crystal  symmetry  system  method  remark  result
LaOsSi3  I4mm  -3% (001) biaxial strain  HSE  -  atomic volume 17.5 Å³/atom
NaLuPo2  R-3m  -  TASK  -  calculated electronic band gap 2.24 eV
Rh2Cu3  R-3m  +1.5% biaxial strain in the (0001) plane, other dimensions held  PET-MAD-S 1.6 (machine-learned potential)  -  lowest q = 0 optical phonon frequency ν_opt (minus sign if imaginary) 71.65 1/cm
SrNi2Si2  I4/mmm  -1.2% (001) biaxial strain  r²SCAN  -  lowest q = 0 optical phonon frequency ν_opt (minus sign if imaginary) 129.2 1/cm
CoCuAl  I4mm  -  WC  -  N(E) within ~0.2 eV of E_F 0.489 states/eV per atom; average band velocity magnitude at E_F 3.832 10⁵ m/s
Ca3SSe2  Immm  -  TASK  doubtful  average electron effective mass 0.43 m₀
Al2In2PAs3  C2/m  +1.2% (001) biaxial strain  GGA-PBEsol  -  atomic volume 20.0 Å³/atom
GdCuO2  P63/mmc  at 4.5 GPa  GGA-PBEsol  -  total magnetic moment per atom 1.75 μB per atom
Cu2ZrP2  P-3m1  -  LDA  -  N(E) within ~0.2 eV of E_F 0.147 states/eV per atom
ZrSn2O6  P-31m  -  LDA  -  lowest q = 0 optical phonon frequency ν_opt (minus sign if imaginary) 98.76 1/cm; average ε_∞ 4.591; isotropically averaged refractive index n(λ → ∞) 2.143; optical anisotropy Δn (n_e − n_o) -0.051
ZnNiP  F-43m  -  GGA-PBEsol  -  atomic volume 13.4 Å³/atom
AgAlTe2  I-42d  -1.6% uniaxial strain along [110]  r²SCAN+SOC  -  E(ε) − E(0) 1.184 meV/atom; longitudinal stress in uniaxial tension (+) or compression (−) -0.771 GPa
GaAl2BAs4  Amm2  -  PET-OMAD-S (machine-learned potential)  -  Debye characteristic temperature from elastic data 371.4 K
MgCd2ZnTe4  Pmm2  -  vdW-DF-cx  -  calculated electronic band gap 1.28 eV
CaAlGa3O7  P1  +2% axial strain along [010] at fixed cross-section  CHGNet 0.3.0 (machine-learned potential)  without LO-TO splitting  top zone-centre optical mode 780 1/cm
Sr4CdHgAs4  Cm  +1% biaxial strain in the (001) plane, other dimensions held  GGA-PBEsol  without LO-TO splitting  top zone-centre optical mode 174 1/cm